We ran r²SCAN+rVV10 on monoclinic AgRbSe₃ [C2/c] and found that its mean Bader basin volume V_Bader of Rb is 28.3 Å^3, its mean Bader basin volume V_Bader of Ag is 24.3 Å^3 and its mean Bader basin volume V_Bader of Se is 31.1 Å^3.

When tetragonal Ga₂CuAsTe₂ [I4̄m2] is calculated with r²SCAN+rVV10, the shear modulus μ is 32.7 GPa, the Young's modulus (Y) is 83.7 GPa, the Poisson ratio is 0.28, the theoretical density is 5.81 g/cm³, the modulus of hydrostatic compression is 62.8 GPa and the universal anisotropy index (5G_V/G_R + K_V/K_R − 6) is 0.54.